Simulation summary

## MgIn4As4Se (space group R3m)
PET-OMAD-S+D3(BJ) (machine-learned potential) results
lowest zone-center optical phonon frequency (negative if imaginary): 26.05 cm^-1

## LiYS2 (space group No. 141)
r2SCAN+D3(BJ) results
lowest zone-center optical phonon frequency (negative if imaginary): 110.1 cm^-1
mean high-frequency relative permittivity: 5.522
directionally averaged long-wavelength refractive index: 2.350
refractive index difference n_e − n_o: -0.044

## Y2SiMoO8 (space group No. 82), +1.2% (001) biaxial strain
DFT-PBEsol results
lowest zone-center optical phonon frequency (negative if imaginary): 96.57 cm^-1
mean high-frequency relative permittivity: 4.758
directionally averaged long-wavelength refractive index: 2.181
refractive index difference n_e − n_o: -0.099

## InAl3AsSb3 (space group No. 8)
SevenNet-0 (machine-learned potential) results
lowest zone-center optical phonon frequency (negative if imaginary): 47.82 cm^-1

## Ba2MgIn3 (space group No. 8)
DFT-r2SCAN results
lowest zone-center optical phonon frequency (negative if imaginary): 56.33 cm^-1

## TaW3Ni2 (space group Fmm2)
DFT-PBEsol results
lowest zone-center optical phonon frequency (negative if imaginary): 74.85 cm^-1

## MnPd2Pb (space group No. 225)
DFT-HSE06 results
lowest zone-center optical phonon frequency (negative if imaginary): 86.24 cm^-1

## KIrS2 (space group R3m)
PBEsol+SOC results
lowest zone-center optical phonon frequency (negative if imaginary): 104.5 cm^-1

## BaFeRhP2 (space group I-4m2)
MACE-MPA-0 (machine-learned potential) results
lowest zone-center optical phonon frequency (negative if imaginary): 82.29 cm^-1

## AgTlSe (space group No. 62), -2.4% (010) biaxial strain
DFT-PBEsol results
lowest zone-center optical phonon frequency (negative if imaginary): 23.37 cm^-1

## Ni2GeO4 (space group Fd-3m), +2% biaxial strain in the (001) plane, other dimensions held
PET-OMat-S (machine-learned potential) results
lowest zone-center optical phonon frequency (negative if imaginary): 138.4 cm^-1

## β-molybdenum digermanide, uniaxial [001] strain of +0.8%
DFT-HSE06 results
lowest zone-center optical phonon frequency (negative if imaginary): 190.6 cm^-1

## Pb4Cd2Se5Te (space group P-3m1), +1.5% biaxial strain in the (0001) plane, other dimensions held
PET-MAD-S 1.6 (machine-learned potential) results
lowest zone-center optical phonon frequency (negative if imaginary): 17.97 cm^-1

## InAlS2 (space group No. 140)
DFT-HSE06 results
lowest zone-center optical phonon frequency (negative if imaginary): 44.55 cm^-1

## MgHgS2 (space group No. 12)
MACE-MPA-0 (machine-learned potential) results
lowest zone-center optical phonon frequency (negative if imaginary): 38.75 cm^-1

## HfZrPb (space group No. 129), cell parameters taken from HfZrSn
DFT-r2SCAN results
lowest zone-center optical phonon frequency (negative if imaginary): 59.95 cm^-1

## LiYAg2P2 (space group No. 164)
MACE-MPA-0 (machine-learned potential) results
lowest zone-center optical phonon frequency (negative if imaginary): 71.15 cm^-1

## CsMg4PAs2 (space group No. 123), -1% (100) biaxial strain
MACE-MPA-0 (machine-learned potential) results
lowest zone-center optical phonon frequency (negative if imaginary): 33.44 cm^-1

## Pd5Cu (space group No. 123)
EAM (force field) results
lowest zone-center optical phonon frequency (negative if imaginary): 68.16 cm^-1

## Gd2B (space group No. 166)
DFT-PBEsol results
lowest zone-center optical phonon frequency (negative if imaginary): 74.97 cm^-1

## Ba2FeWO6 (space group Fm-3m)
DFT-r2SCAN results
lowest zone-center optical phonon frequency (negative if imaginary): 102.5 cm^-1

## cubic caesium silver antimony chloride
DFT-PBEsol results
lowest zone-center optical phonon frequency (negative if imaginary): 19.05 cm^-1
mean high-frequency relative permittivity: 4.856
directionally averaged long-wavelength refractive index: 2.204
refractive index difference n_e − n_o: 0.000

## K2CoF2Br2 (space group No. 12), (001) biaxial strain, ε_∥ = +2%, ε_⊥ = 0
DFT-r2SCAN results
lowest zone-center optical phonon frequency (negative if imaginary): 62.22 cm^-1

## Ru8Ga (space group No. 139)
DFT-PBEsol results
lowest zone-center optical phonon frequency (negative if imaginary): 133.2 cm^-1

## Rh2Sn3Ge (space group No. 42)
PET-OMat-S (machine-learned potential) results
lowest zone-center optical phonon frequency (negative if imaginary): 32.79 cm^-1

## Sr3PBr3 (space group Pm-3m)
PET-OMAD-S+D3(BJ) (machine-learned potential) results
lowest zone-center optical phonon frequency (negative if imaginary): 20.86 cm^-1

## Sn2MoS2Se4 (space group No. 164)
r2SCAN+rVV10 results
lowest zone-center optical phonon frequency (negative if imaginary): 19.39 cm^-1

## LuPtP (space group No. 187), cell parameters taken from YPtP
PET-OMAD-S (machine-learned potential) results
lowest zone-center optical phonon frequency (negative if imaginary): 82.36 cm^-1

## yttrium(III) nitride (YN) (space group No. 194), sheared by +4.5% between the [1-100] and [11-20] axes
DFT-PBEsol results
lowest zone-center optical phonon frequency (negative if imaginary): 125.2 cm^-1

## Cs2Li4Br5Cl (space group No. 121), P = 1 GPa
DFT-HSE06 results
lowest zone-center optical phonon frequency (negative if imaginary): 48.74 cm^-1

## half-Heusler HfPtGe (space group No. 216), uniaxial [001] strain of +1.2%
DFT-HSE06 results
lowest zone-center optical phonon frequency (negative if imaginary): 171.0 cm^-1

## Ta4FeCo (space group No. 97), sheared by +4.5% between the [110] and [001] axes
DFT-r2SCAN results
lowest zone-center optical phonon frequency (negative if imaginary): 86.32 cm^-1